Simulation summary

## amorphous SiO₂ with a surface OH density of 4.1 nm⁻², etch step (*O)3SiF + CF2(g) → (*O)2SiF-CF2-*O (CF2 inserting into the Si-O back bond), at a site with one Si that starts bonded to F at 1.56, O at 1.61, O at 1.62 and O at 1.63 Å, whose 1.61 Å bond breaks, 1.45 nm² cell
transition-state theory on HSE06-D3(BJ)//r2SCAN+rVV10 with a ωB97M-V cluster correction results
remark: r2SCAN+rVV10 missed its lab check on barriers; one patch of a glass that a learned potential made; one site of one small amorphous model; the surface is metastable, as it has a lower form
log₁₀[r(1 Torr, 25 °C)/s⁻¹] for reaction from the gas phase (r per free site): -7.8
log₁₀[r(1 Torr, 250 °C)/s⁻¹] for reaction from the gas phase (r per free site): -4.2
log₁₀[r(1 Torr, 600 °C)/s⁻¹] for reaction from the gas phase (r per free site): -2.2
log10(k/s⁻¹) for barrier crossing from the adsorbed state at 25 °C: -2.7
log10(k/s⁻¹) for barrier crossing from the adsorbed state at 250 °C: 3.1
log10(k/s⁻¹) for barrier crossing from the adsorbed state at 600 °C: 6.2

## 4H polytype of SiC (P6₃mc) with boron substituted for 2.08% of its carbon atoms (1.0×10²¹ dopants per cm³), ordered array of neutral impurities on quasi-cubic (k) sites, 4 nearest-neighbor Si, pure host's r2SCAN lattice, local symmetry 3m, spin-orbit coupling neglected
TASK on r2SCAN geometries results
remark: the same calculation in HSE06 missed its lab check; another form is close in energy, and other methods may prefer it
theoretical change in Eg on adding as many holes to the undoped host in jellium: 0.027 eV
optical effective mass of the undoped host with the same number of holes in a jellium background: 1.02 m₀
unscreened plasma energy of the undoped host at the same hole concentration with a jellium background: 1.16 eV

## Zn-Ge co-doped wurtzite GaN with 8.33% Zn and 8.33% Ge on the cation sites, fully relaxed Ga₄₀Zn₄Ge₄N₄₈ supercell, one special quasi-random structure
r2SCAN+rVV10 results
remark: not checked against measurements
static dielectric constant perpendicular to c at fixed strain: 9.85
static dielectric constant along c at fixed strain: 10.96

## reaction MoCp(CO)2(NO)* → Mo(cyclo[CCHCHCHCH])(CO)2(NO)* + H* on Mo(110)
RPBE//rev-vdW-DF2 results
remark: this method puts whole depositions too far uphill; a ligand is bound by another atom than usual
surface reaction energy ΔE, each adsorbate in its own cell: 0.39 eV

## bare Ru(0001), MoCl5 adsorbed on a full inhibitor layer of bis(dimethylamino)dimethylsilane (bound by SiMe2(NMe2)2 → SiC6H17N2* + ½ H2; 1.9 per nm²), 1.57 nm² cell
r2SCAN+rVV10 results
remark: the adsorbed precursor is ionized, so this holds only at about one per cell
shortest distance from the molecule's Cl to an inhibitor's H: 2.51 Å
precursor Mo height relative to the top of the undisturbed layer (highest heavy atom): 1.0 Å
Bader charge of the adsorbate: -0.89 e

## orthorhombic rhodium silicide Rh₂Si (space group Pnma), random distribution of Rh on the Si sublattice, c = 6.2/100 per lattice site, or 19% relative to Si sites only
DFT-PBEsol results
remark: the perfect host distorts too
electronic density of states at the Fermi energy, N(EF): 0.98 states/(eV atom)

## filled beta-Mn-type Mo₃Pt₂N, r2SCAN-relaxed structure
r2SCAN + spin-orbit coupling + Boltzmann transport with a constant mean free path results
remark: not checked against measurements
three-axis average of the transverse orbital MR at a field-mean free path product of 100 T nm: 4.3 %
three-axis average of the transverse orbital MR at a field-mean free path product of 1000 T nm: 100 %
three-axis-averaged longitudinal orbital magnetoresistance at Bλ = 100 T·nm: 1.6 %
three-axis-averaged longitudinal orbital magnetoresistance at Bλ = 1000 T·nm: 17 %

## surface reaction CH₃NCH₂* + O* ⟶ CH₃NCH* + OH* on the W(110) slab
r2SCAN+rVV10//rev-vdW-DF2 results
remark: not checked against measurements
surface reaction energy ΔE, each adsorbate in its own cell: 0.51 eV